{"compound": "Pt12CoNi2", "space_group": "I4/m", "method": "r²SCAN", "remark": "doubtful: it includes the strain energy of another functional's geometry", "formation energy [eV per atom]": -0.1}
{"compound": "Ta4NbC5", "space_group": "I4/m, no. 87", "method": "HSE06", "formation energy [eV per atom]": -0.7}
{"compound": "SrCuS2", "space_group": "Cmcm, no. 63", "method": "PBEsol", "formation energy [eV per atom]": -1.2}
{"compound": "MoNi2Si2", "space_group": "I4/mmm, no. 139", "method": "HSE06", "remark": "doubtful: it includes the strain energy of another functional's geometry", "formation energy [eV per atom]": -0.4}
{"compound": "CrFe2Al", "space_group": "F-43m, no. 216", "method": "LDA", "remark": "doubtful", "formation energy [eV per atom]": -0.1}
{"compound": "V6NiPd", "space_group": "Pm-3, no. 200", "method": "HSE06", "remark": "doubtful: it includes the strain energy of another functional's geometry", "formation energy [eV per atom]": -0.1}
{"compound": "Ba2AuN", "space_group": "R-3m, no. 166", "method": "RPA@r2SCAN", "formation energy [eV per atom]": -0.6}
{"compound": "Li2O (dilithium oxide)", "space_group": "P42/mnm, no. 136", "method": "r²SCAN", "formation energy [eV per atom]": -2.0, "experimental value": "Li2O (fluorite type, Fm-3m): formation enthalpy -142.4 kcal/mol (298 K)"}